First-principles data

When Br5 Cs1 Mg1 Rb2 in #71 (+1.5% (100) biaxial strain, out-of-plane dimension fixed) is calculated with PBEsol, the computed smallest valence-to-conduction band gap at the same k-point is 3.756 eV.

We ran LDA on Mg2Ge2AsP3 in C2 and found that its mean atomic volume is 22.5 Å3/atom.

When Ba1 Nb2 O6 Pb1 in #225 (under 7.5 GPa pressure) is calculated with r²SCAN, the cell length a is 8.059 angstrom, the ρ is 7.947 g/cm³, the avg. NN distance rNN is 2.182 angstrom and the average distance from the Pb site to its 12 nearest neighbors is 2.849 angstrom.

We ran BLYP on Nb1 Ni3 in #59 (+1.6% (010) biaxial strain) and found that its computed bandgap energy is 0.00 eV.

When Rh3CuAl4 in P4/mmm is calculated with PBEsol, the elastic constant C33 is 266.2 GPa, the elastic constant C44 is 117.1 GPa, the νH is 0.276, the longitudinal sound velocity vl (polycrystalline) is 6.475 km s⁻¹, the vt (polycrystal) is 3.603 km s⁻¹ and the ΘD (elastic) is 507.0 K.

We ran M08-HX on Al2 As1 In3 Sb4 in #160 (under 1.5 GPa pressure) and found that its computed bandgap energy is 2.75 eV.

When Au2 Ba1 La1 Sn2 in #164 (ε_[0001] = +1.5%, uniaxial) is calculated with PBEsol, the electronic DOS in a window of about ±0.2 eV centered on the Fermi energy is 0.476 states/eV per atom, the E_strain is 0.608 meV atom⁻¹ and the uniaxial tensile stress (negative in compression) is 0.577 GPa.

When As2 In5 Sb3 in #119 is calculated with r2SCAN-L (remark: doubtful: it includes the strain energy of another functional's geometry), the E_f is -0.25 eV per atom.

When MgPtH4 in Immm is calculated with r²SCAN, the ρ is 6.155 g/cm³, the avg. NN distance rNN is 1.739 angstrom, the cell length a is 3.006 angstrom, the b-axis lattice constant is 4.520 angstrom, the cell parameter along the c axis is 8.872 angstrom and the average distance from the Mg site to its 12 nearest neighbors is 2.401 angstrom.

We ran PBEsol on YC in R-3m (on the lattice of YB) and found that its wavenumber of the lowest-lying optical phonon at the Brillouin zone centre (negative if imaginary) is -459.7 cm⁻¹.

When Y2Co3Ge in R-3m is calculated with WC, the electronic DOS in a window of about ±0.4 eV centered on the Fermi energy is 1.123 states/eV per atom.

We ran PET-OMAD-S (machine-learned potential) on Si1 Zr1 in #225 (remark: without LO-TO splitting) and found that its ω_max(Γ) is 360 cm⁻¹.

When La1 Mo1 N3 in #26 (+1.6% [010] uniaxial strain, lateral dimensions fixed) is calculated with HSE06, the computed smallest valence-to-conduction band gap at the same k-point is 2.314 eV.

We ran r²SCAN on trigonal BaSi2 in #164 (ε_[11-20] = -2.4%, uniaxial) and found that its average transverse strain is 0.652 %.

When Ruddlesden-Popper Ba2ZrO4 in I4/mmm is calculated with mBJ, the computed bandgap energy is 4.03 eV.

We ran PBEsol on Hf1 Si2 V2 Zr1 in #107 (same cell size and shape as HfZrNb2Si2) and found that its electronic DOS in a window of about ±0.2 eV centered on the Fermi energy is 0.616 states/eV per atom.